Computed values

HSE06 on r²SCAN geometries gives an O atom (neighbours Ga at 1.85 Å (which has 4 O), Ga at 1.88 Å (3 O), In at 2.12 Å (5 O); 3.18 Å from the defect) at an O vacancy (charge +1; the missing O was bonded to 2 Ga and 1 Zn; nearest metals Ga at 1.8 Å, Zn at 2.1 Å, Ga at 2.2 Å, Zn at 2.8 Å and Ga at 3.2 Å) in amorphous In-Ga-Zn-O (In:Ga:Zn = 2:3:1) (remark: not checked against measurements; a learned potential made the glass; it may ionize in a larger cell; this form is never the stable one in HSE06) an isotropic hyperfine interaction constant of the ¹⁷O nucleus of -94.0 MHz, a ¹⁷O hyperfine principal value (smallest in magnitude) of -86.0 MHz, a ¹⁷O hyperfine coupling Ayy (intermediate-magnitude principal value) of -87.0 MHz and a ¹⁷O hyperfine tensor eigenvalue of greatest magnitude of -111 MHz.